ωB97M-V//ωB97X-D3(BJ) gives the gas-phase dissociation SiH3(CH2SiMe3)⁺ → SiH2(CH2SiMe3)⁺ (rearranged) + H (remark: not checked against measurements) a dissociation energy D_0 of 0.70 eV. transition-state theory on rev-vdW-DF2//r²SCAN+rVV10 gives 1-hexyne adsorbed on amorphous HfO2 with 6.7 OH per nm² (1.19 nm² cell, gas at 10 Pa) (remark: not checked against measurements; one patch of a glass that a learned potential made) a log10 of the equilibrium fractional coverage by the intact molecule at 250 °C, ignoring reactions of -5.4.